First-principles data

| crystal | case | method | remark | FS segregation energy with the solute in its most stable site on either fracture surface, substitutional site in bulk Al as zero (negative = bound) [eV] |
|---|---|---|---|---|
| Cu at the Al Σ3 (111)[1-10] symmetric tilt GB (fcc) | solute coverage of one atom per 0.83 nm² | r2SCAN | not checked against measurements | 0.05 |